{"formula": "6-atom Co nanocluster on the CH₃-capped Si(111) surface, one CH₃ per top Si atom", "case": "most favorable adsorption geometry found, cluster unreacted with the surface", "xc": "HSE06+D3(BJ)//r2SCAN+rVV10", "remark": "the same calculation in r2SCAN+rVV10 missed its lab check; a larger cell may hold a lower, longer shape; rests on an intact structure that is metastable against reacting with the surface", "cluster binding energy per atom with respect to atoms in vacuum (> 0 if bound) [eV]": 1.67, "dissociation energy into adsorbed 4-atom and 2-atom clusters [eV]": -1.91}
{"formula": "bare (110)-oriented molybdenum surface", "case": "ordered monolayer of the alkyne C14H26 (R-C≡CH → RCC* + ½ H2, R = dodecyl), 4.77 × 10¹⁴ molecules/cm², 1 per cell", "xc": "rev-vdW-DF2", "remark": "this kind of calculation missed its lab check; such changes were mostly too negative", "ΔΦ [eV]": -0.86}
{"formula": "hexafluorobutadiene adsorbed on fluorinated monoclinic HfO2(001), with 7.6 bridging F per nm²", "case": "molecular adsorbate, areal density 0.95 nm⁻²", "xc": "ωB97M-V//r2SCAN+rVV10", "remark": "not checked against measurements; one of several forms of this termination; the surface is metastable, as it has a lower form; at best metastable, as a reacted form is lower in r2SCAN+rVV10", "adsorption energy, defined as E(adsorbate/surface) − E(surface) − E(free adsorbate) [eV]": -0.98}
{"formula": "gaseous Mo(NH2NH)Cl3", "xc": "ωB97X-D3(BJ)", "molecular dipole moment [D]": 6.56}
{"formula": "amorphous phase of InGaZnO₄ (3 K/ps quench)", "case": "O atom (bonded to 3 Ga; 3.55 Å from the defect) at an O vacancy holding one H (charge -1; as H on metal; the missing O was bonded to 1 Ga and 3 Zn; nearest metals Zn at 2.0 Å, Ga at 2.0 Å, In at 2.1 Å, Zn at 2.8 Å and Ga at 2.9 Å)", "xc": "r²SCAN", "remark": "such values missed their lab check; a learned potential made the glass; metals trap two of the electrons, and in HSE06 such forms are almost never as stable as charge +1", "¹⁷O C_Q [MHz]": 5.39, "electric field gradient asymmetry parameter": 0.25}
{"formula": "free pair of neutral carbon and bismuth atoms", "case": "lowest state found, referenced to the free atoms", "xc": "scalar-relativistic ωB97M-V", "remark": "not checked against measurements; lacks spin-orbit coupling, which matters here", "V(r = 1.4 Å) [eV]": 7.765, "V(r = 1.5 Å) [eV]": 3.123, "V(r = 1.6 Å) [eV]": 0.250, "V(r = 1.8 Å) [eV]": -2.276, "V(r = 2 Å) [eV]": -2.665}
{"formula": "amorphous multicomponent oxide with In, Ga and Zn cations in a mole ratio of 2:1:1", "case": "Ga atom (bonded to 4 O; 3.80 Å from the defect) at an O vacancy holding two H (charge +2; as one H on metal and a hydroxyl; the missing O was bonded to 3 In and 1 Zn; nearest metals Zn at 1.8 Å, In at 2.1 Å, In at 2.4 Å, In at 2.4 Å and Ga at 3.8 Å)", "xc": "LAK on r2SCAN geometries", "remark": "such values missed their lab check; a learned potential made the glass", "⁷¹Ga quadrupole coupling constant (C_Q) [MHz]": 25.7}
{"formula": "freestanding (101)-oriented ZrO₂ thin film 8 cation layers thick, cut from the ferroelectric orthorhombic Pca2_1 phase", "case": "1 HCl added per 37 Å² cell on each of the two surfaces, polar c axis, (+) and (−) faces those of the as-cut slab", "xc": "r2SCAN+rVV10", "remark": "not checked against measurements; the film left that phase as it relaxed, and what it became depends on the search", "mean bond length of Cl bound to 1 cation (at the polarization's negative face) [Å]": 2.55, "mean Bader charge of Cl bound to 1 cation (at the polarization's negative face) [e]": -0.72, "mean d(M–O_3c) at the P⁻ surface [Å]": 2.10, "mean net atomic charge from Bader analysis for oxygen bonded to 3 cations on the face at the negative end of the polarisation [e]": -1.30, "mean metal–OH distance for OH bonded to 1 metal atom at the negative polar face [Å]": 1.93, "average Bader charge of OH coordinated to 1 cation on the negatively polarized surface [e]": -0.63}
{"formula": "reaction Co(tmeda)Cl2(g) + SiCl4(g) + 3 H2(g) → CoSi(s) + tmeda(g) + 6 HCl(g)", "case": "tmeda: tetramethylethylenediamine", "xc": "optB88-vdW//rev-vdW-DF2", "remark": "this method missed its lab check, putting depositions too far uphill", "reaction energy (electronic) [eV]": 2.99, "ΔG_rxn (200 °C, each gas at 1 bar) [eV]": 1.45, "ΔG_rxn (300 °C, each gas at 1 bar) [eV]": 1.15, "ΔG_rxn (400 °C, each gas at 1 bar) [eV]": 0.84}
{"formula": "fluorine-covered α-cristobalite SiO₂(101) at 4.9 F atoms/nm²", "case": "etch step (*O)3SiF + HF(g) + H2O(g) → (*O)2SiF2 + *OH + H2O(g) (HF breaking the Si-O back bond, with H2O as the proton's relay), 1.63 nm² surface cell", "xc": "HSE06-D3(BJ)//r2SCAN+rVV10 with a CCSD(T) cluster correction", "remark": "not checked against measurements; a better way to the gas may need less", "desorption energy of the gas-phase product [eV]": 0.54}
{"formula": "amorphous ternary oxide containing gallium and zinc in a mole ratio of 1 to 5", "case": "metal with the most spin at an O vacancy (charge +1)", "xc": "HSE06 on r2SCAN geometries", "remark": "not checked against measurements; a learned potential made the glass; this method's Ga and In couplings were 30 to 70% too small in two measured radicals; the isotropic part lacks core polarization; such forms are almost never the stable ones; some sites aren't minima in HSE06", "isotropic ⁶⁹Ga hyperfine coupling (mean over 16 sites where that is Ga) [MHz]": 1366, "isotropic ⁶⁹Ga hyperfine coupling (lowest of 16 sites where that is Ga) [MHz]": 503, "isotropic ⁶⁹Ga hyperfine coupling (highest of 16 sites where that is Ga) [MHz]": 2111, "scatter (1σ) of the isotropic ⁶⁹Ga hyperfine coupling (over 16 sites where that is Ga) [MHz]": 525}
{"formula": "bare Ru(0001)", "case": "tetrakis(dimethylamido)hafnium adsorbed on a full inhibitor layer of HCOOH (bound by HCOOH → CHO2* + ½ H2; 7.6 per nm²), 1.57 nm² cell", "xc": "r2SCAN+rVV10", "remark": "not checked against measurements", "molecular ΔE_ads (negative for binding) [eV]": -0.99}
{"formula": "gaseous Ir(NO)", "case": "name: nitrosyliridium", "xc": "ωB97M-V//ωB97X-D3(BJ)", "rms radius of the added electron's orbital at the anion equilibrium geometry [Å]": 2.0}
{"formula": "bare (0001) surface of α-Al₂O₃", "case": "O atom (bonded to H and C; donating an H bond to O) of intact adsorbed hexafluoroacetylacetone (enol), coverage 0.73 × 10¹⁴ cm⁻²", "xc": "PBEsol ΔSCF on r2SCAN+rVV10 geometries", "remark": "not checked against measurements; at best metastable, as a reacted form is lower; a bond of the surface opens", "core-level O 1s binding-energy shift (relative to O bonded to H and C in gaseous Hhfac) [eV]": -1.71}
{"formula": "amorphous ternary oxide containing gallium and zinc in a mole ratio of 1 to 2", "case": "Zn atom (bonded to 4 O; 3.25 Å from the defect) at interstitial H (charge -1; as a hydroxyl; nearest metals Zn at 2.5 Å, Zn at 2.7 Å, Zn at 2.8 Å, Ga at 2.9 Å and Ga at 3.0 Å)", "xc": "LAK on r2SCAN geometries", "remark": "such values missed their lab check; a learned potential made the glass; it may ionize in a larger cell; metals trap two of the electrons, and in HSE06 such forms are almost never as stable as charge +1", "C_Q (e²qQ/h) of ⁶⁷Zn [MHz]": -21.2}
{"formula": "B-doped Σ11 (113)[11̄0] symmetric tilt grain boundary in fcc Rh", "case": "one impurity atom per 0.84 nm²", "xc": "r²SCAN", "remark": "not checked against measurements", "energy change on moving the solute from an interstitial site in bulk Rh to its most stable site on either fracture surface [eV]": -0.96}
{"formula": "interstitial H in amorphous In-Ga oxide (In:Ga = 1:2)", "case": "180-atom sample no. 4", "xc": "r²SCAN", "remark": "a learned potential made the glass; not checked against measurements", "mean ΔE over all O sites (reference: most stable form found), charge +1 [eV]": 1.03, "energy standard deviation across all O sites, charge +1 [eV]": 0.37}
{"formula": "zinc-blende Si₀.₅Ge₀.₅", "case": "vacancy–F complex (V_Si–Fᵢ), atomically ordered alloy, net magnetization 0 μB/cell (q = +1), 1 μB/cell (q = 0)", "xc": "DD-r2SCAN", "remark": "the same atoms are lower as another defect; the carrier changes its orbital on the way; from an extrapolated curve; such barriers missed their lab check, and real ones can be far lower", "electron capture barrier Eb (classical, CCD, initial charge state q = +1) [eV]": 0.82}
{"formula": "monoclinic (P21/c) Hf0.5Zr0.5O2 with La on 6.25% of the cation sites and compensating vacancies on 1.56% of the O sites", "case": "stress-free, one quasi-random Hf15Zr15La2O63 cell", "xc": "r2SCAN+rVV10", "remark": "not checked against measurements", "polycrystalline bulk modulus in the Hill approximation [GPa]": 159, "VRH shear modulus [GPa]": 92}
{"formula": "fourth transition state in the aqueous cleavage of the Si-N bond of Si(NH2)2F-NHSiH3 (a cluster model of silicon nitride) by HF with acetic acid", "case": "3 further explicit waters, etchant at 1 mol/L, its parts already together, associative path; at this point: H transfer", "xc": "B3LYP-D4/C-PCM", "d(Si–N) for the bond to the leaving group [Å]": 1.782, "absolute value of the imaginary frequency [cm⁻¹]": 689}
{"formula": "bare (111)-oriented aluminum surface", "case": "surface Al atom (bonded to 8 Al, and to F of the adsorbate; 0.2 Å above the adsorbate-free surface's top heavy atom; one of 2 alike) beside the adsorbed product of the step MoF6 → MoF5* + F*, coverage 0.91 × 10¹⁴ cm⁻²", "xc": "r2SCAN+rVV10", "remark": "the product may have lower forms", "min. Al-Al bond distance [Å]": 2.76, "maximum Al–Al bond length [Å]": 2.96, "Al–F(ads) bond length [Å]": 1.83}
{"formula": "Y₂Si₂O₇ (amorphous)", "case": "reaction Si-O + H2O → Si-OH + H-O of one molecule with one Si-O bond, for cleavage of an individual 1.62 Å Si–O bond chosen for a low-lying transition state, target Si bearing 4 O, departing O shared by 1 Si and 2 Y at 94° and 126° to that bond", "xc": "transition-state theory on r2SCAN+rVV10", "remark": "not checked against measurements; a learned potential made the glass; other bonds change too; may be several orders of magnitude too high; the search is unsure in glasses with a metal; includes the molecule's move from another atom, where it may react more easily; the attacked bond doesn't fully break; no tunnelling or back reaction", "log10 of the reaction rate constant k in s⁻¹ at 25 °C, starting from the molecular precursor state beside the bond": -9.9}
{"formula": "ZrO₂ (polar orthorhombic Pca2₁) doped with Mg on 3.12% of the cation sublattice and charge-balanced by vacancies on 1.56% of O sites", "case": "uniform switching through the tetragonal structure, (111) film, ε_biax = -2%, one quasirandom Zr₃₁MgO₆₃ cell", "xc": "HSE06 on r2SCAN+rVV10 geometries", "remark": "not checked against measurements; probably an upper bound", "ferroelectric switching barrier [meV per formula unit]": 24.1}
{"formula": "gas-phase dissociative ionization e⁻ + Al(MeCp)Me → Al(MeCp)⁺ + CH3 + 2 e⁻", "xc": "r2SCAN-D4//ωB97X-D3(BJ)", "remark": "not checked against measurements", "thermochemical threshold Eth(0 K) [eV]": 8.35}
{"formula": "Al(CH₂CHCH₂)Cl₂* → AlCl₂* + CH₂CHCH₂* on Al/Ni-terminated NiAl(110)", "xc": "optB88-vdW//rev-vdW-DF2", "remark": "the same calculation in rev-vdW-DF2 missed its lab check", "activation barrier relative to the adsorbed reactant [eV]": 0.45, "transition-state energy relative to the gas-phase reactant [eV]": -1.50}
{"formula": "Aurivillius-phase SrBi2Ta2O9", "sg": "Cmc21", "case": "interstitial H", "xc": "r²SCAN", "QTAIM charge of the H atom with the defect in the +1 charge state [e]": 0.57, "QTAIM charge of the H atom with the defect in the -1 charge state [e]": -0.45}
{"formula": "NiCp(NO) adsorbed on Ni/Si-terminated NiSi(111)", "xc": "optB88-vdW//rev-vdW-DF2", "remark": "the same calculation in rev-vdW-DF2 missed its lab check on binding energies", "harmonic free energy of adsorption at 10 Pa and 200 °C [eV]": -1.52, "harmonic free energy of adsorption at 10 Pa and 300 °C [eV]": -1.25, "harmonic free energy of adsorption at 10 Pa and 400 °C [eV]": -0.98}
{"formula": "tetragonal (P42/nmc) ZrO2 with uncompensated vacancies on 1.56% of the O sites", "case": "stress-free, Zr32O63 cell", "xc": "GGA-PBEsol", "remark": "not checked against measurements", "one third of the trace of the optical dielectric tensor": 5.83}
{"formula": "oxygen vacancy in a TiN(001)/m-ZrO₂(010)/TiN(001) electrode stack", "case": "distance to the outermost electrode plane 4.3 Å, interface 2, in ZrO₂ (monoclinic), coordination 3 Zr, sheet density 9.2×10¹³ cm⁻²", "xc": "r²SCAN", "remark": "one site in one model; includes a wider rearrangement of the stack; only its sign was checked against measurements", "change in n-type Schottky barrier height, ΔSBH_n (positive with rising EWF) [eV]": 0.09}
{"formula": "amorphous multicomponent oxide with In, Ga and Zn cations in a mole ratio of 4:2:3", "case": "O atom (bonded to 2 In and 1 Ga at 1.81 to 2.24 Å), pristine, quenched model 4", "xc": "LAK on r2SCAN geometries", "remark": "such values missed their lab check; a learned potential made the glass", "¹⁷O C_Q [MHz]": 4.24}
{"formula": "clean TiN(100) slab", "case": "N atom (bonded to 2 H and C, and to Ti of the surface) of intact adsorbed BuNH2, coverage 0.86 × 10¹⁴ cm⁻²", "xc": "r2SCAN on r2SCAN+rVV10 geometries", "N Bader charge (ground state) [e]": -1.26}
{"formula": "4-atom Mn cluster on bare distorted cubic TaN(100)", "case": "energetically best mounded or standing shape", "xc": "GGA-PBEsol", "remark": "a soft, vacancy-free slab, unlike the real crystal", "smallest Mn-Mn separation within the cluster [Å]": 2.28, "minimum distance to surface N atoms [Å]": 1.84, "total Bader charge of the cluster [e]": 0.13, "net spin magnetization of the cluster by Hirshfeld partitioning [μ_B]": 3.5, "adhesion energy relative to the free cluster frozen in its supported geometry (positive = bound) [eV]": 7.35}